tetragonal Sc2InAlN4 (space group P4/mmm, no. 123) / HSE06 hybrid DFT / calculated smallest direct gap: 1.986 eV
monoclinic VZr2S2Se4 (space group C2/m, no. 12) / PBE+D3(BJ) / energy of formation: -1.16 eV/atom
trigonal NaFe2O3 (space group P-3m1, no. 164), -0.75% uniaxial strain along [1-100] / DFT (PBE) (remark: not the ground state) / calculated band gap: 0.00 eV
WMo3S7Se (space group P3m1), -1.5% uniaxial strain along [1-100] / PBE+D3(BJ) / lattice constant a: 3.132 Å / lattice constant c: 24.38 Å / density: 6.157 g/cm³ / mean distance to the nearest neighbour: 2.400 Å / shortest distance from S to its first shell of neighbours: 2.383 Å / longest distance from S to its first shell of neighbours: 2.410 Å
orthorhombic TiNiSi4 (space group F222, no. 22), at 5 GPa / DFT (PBEsol) / density of states within about 0.2 eV of the Fermi level: 0.555 states/eV per atom
Mg3O2Te (space group P-3m1) / HSEsol / calculated band gap: 0.00 eV
trigonal Mg4GeSiO8 (space group P3m1, no. 156) / rigid-ion Morse (force field) / shear modulus (Hill average): 49.33 GPa / Young's modulus (Hill average): 128.7 GPa / elastic constant C11: 145.8 GPa / elastic constant C12: 80.87 GPa / elastic constant C13: 64.84 GPa / elastic constant C33: 311.9 GPa
cubic CaIn (space group Pm-3m, no. 221) / DFT (PBE) / density of states within about 0.2 eV of the Fermi level: 0.495 states/eV per atom / mean Fermi velocity: 8.826 10⁵ m/s / shear modulus (Hill average): 18.75 GPa / Young's modulus (Hill average): 47.58 GPa / elastic constant C11: 43.97 GPa / elastic constant C12: 29.45 GPa
CsCl-type lead(II) telluride / DFT (PBEsol) / density of states within about 0.4 eV of the Fermi level: 0.560 states/eV per atom / energy relative to the rocksalt structure: 186.7 meV/atom
ZrSiC2 (space group R3m), +1.5% uniaxial strain along [0001] / HSE06@PBE / calculated smallest direct gap: 1.794 eV
cubic tungsten trisulphide (space group Pm-3m, no. 221) / optB88-vdW (remark: doubtful) / lowest optical phonon at the zone centre (negative if imaginary): 34.00 cm⁻¹
tetragonal Na6BiAs (space group P4/mmm, no. 123) / DFT (PBE) / energy of formation: -0.36 eV/atom
tetragonal Na2HgF4 (space group I4/mmm, no. 139), at 2 GPa / r2SCAN meta-GGA / lattice constant a: 4.495 Å / lattice constant c: 11.68 Å / density: 4.540 g/cm³ / mean distance to the nearest neighbour: 2.145 Å / mean distance from the Na site to its first shell of neighbours: 2.081 Å
trigonal In2Ga2SSe3 (space group P3m1, no. 156), -2% uniaxial strain along [11-20] / PBE+D3(BJ) / volume: 25.8 Å³/atom
tetragonal Mg2SSe (space group P-4m2, no. 115), +2% biaxial strain in the (001) plane, other dimensions held / GW (G0W0 from LDA) / calculated band gap: 3.92 eV
hexagonal NaZn3Al (space group P6/mmm, no. 191) / r2SCAN meta-GGA / calculated band gap: 0.00 eV